We ran PBEsol (partly with r2SCAN force constants) + T-matrix and Boltzmann transport on Cu at an interstitial site (Cu_{i}) in 4H-carborundum (4H polytype, charge +1, no free-carrier scattering, 1e20 defects/cm³, averaged over directions) (remark: the same calculation in r2SCAN missed its lab check on dopants that give free carriers; the defect's scattering is probably a little low; from a small supercell, whose images affect the defect strongly) and found that its lattice thermal conductivity at 300 K (with only the defect's force-constant change, as if it had no mass) is 293 W/(m K).